Simulation summary

PBEsol on rescaled r²SCAN geometries gives cleavage through a sheet of W on Cu sites in the (111) plane of Cu in Fm-3m (4.52 W per nm² or 1 per 4 primitive cells of the plane, neutral cell, cut between atomic planes 2.06 Å apart) (remark: the same calculation in r2SCAN missed its lab check; may be of another magnetic state) a change in relaxed work of separation per W atom (bulk-to-surface segregation energy, negative if embrittling) of 0.42 eV and a relative change in relaxed cleavage energy compared with the pristine crystal of 9.2 %.